Computed values

Task: estimate the DD-PBE0 on r2SCAN geometries result for interstitially incorporated Sn in amorphous HfO₂ (E_F = (E_VBM + E_CBM)/2) (remark: not checked against measurements; a learned potential made the glass).
Answer: most stable charge state 2 e

Task: estimate the HSE06 on r2SCAN geometries result for interstitial S at the 90° Shockley partial in silicon (Fd3̄m) (Burgers vector 1/6⟨112⟩, line along ⟨110⟩, glide plane (111), core structure: glide set, with the single-period reconstruction, one defect per 15.4 Å of line) (remark: not checked against measurements).
Answer: most stable charge state (at the core, Fermi level at mid-gap) 0.00 e and most stable charge state (in the bulk, Fermi level at mid-gap) 0.00 e